First-principles data

| Compound | Symmetry | Method | Remark | Energy relative to the composition-weighted average of HfCoNiGa and ZrCoNiGa in their F-43m forms [meV per atom] |
|---|---|---|---|---|
| HfZr2Co3Ni3Ga3 | Imm2 | HSE06 | doubtful: it includes the strain energy of another functional's geometry | -96.30 |